Simulation summary

## tetragonal IrAuSn4 (#123)
r2SCAN-L results
D(E) averaged from about 0.4 eV below to about 0.4 eV above EF: 0.435 states/eV per atom

## cubic PtPdCu2 (#225)
r2SCAN meta-GGA results
mean atomic volume: 13.4 Å^3/atom

## tetragonal ZnInAlTe4 (#82)
DFT (PBEsol) results
remark: doubtful
direction-averaged optical dielectric constant: 9.629
average lattice thermal conductivity at 300 K: 3.322 W m-1 K-1
lattice contribution to the thermal conductivity normal to the c axis at 300 K: 3.064 W m-1 K-1
κL,c(300 K): 3.839 W m-1 K-1
average lattice thermal conductivity of the isotopically pure crystal at 300 K: 3.372 W m-1 K-1
static refractive index n(0) averaged over directions: 3.103

## Sb4Se4TeS (P2/m), -1% biaxial strain in the (001) plane
DFT-LDA results
E_strained − E_unstrained: 1.502 meV atom⁻¹
average of the two in-plane principal stresses (tension taken as positive): -0.906 GPa

## L12 TiIr3 (Pm-3m), at 2 GPa
HSE06 hybrid DFT results
calculated band gap: 0.00 eV

## orthorhombic TiZn5 (#65)
r2SCAN meta-GGA results
D_calc: 7.185 g cm⁻³
average nearest-neighbor distance ⟨dNN⟩: 2.638 angstrom
a: 3.905 angstrom
b lattice parameter: 11.13 angstrom
lattice parameter c: 3.985 angstrom
average Ti-site bond length (12 nearest neighbors): 2.748 angstrom

## alpha-O (C2/m)
DFT-LDA results
net spin moment: 1.00 μ_B/atom

## Ba3GeS2O3 (R3m)
MACE-MPA-0 (machine-learned potential) results
ΔEf: -2.13 eV/atom

## Al5AsSb4 (I-4)
M06-HF results
calculated minimum direct band gap: 5.938 eV

## monoclinic Pb4Se2STe (#6)
DFT-LDA results
remark: doubtful: it relaxed to a cell whose proportions differ from the given one's by over 8%
wavenumber of the lowest-lying optical phonon at the Brillouin zone centre (negative if imaginary): -32.06 cm^-1

## monoclinic Rb2HOBr (#11)
DFT (PBEsol) results
mean atomic volume: 25.6 Å^3/atom

## LiYS2 (R-3m)
r2SCAN meta-GGA results
mean atomic volume: 20.4 Å^3/atom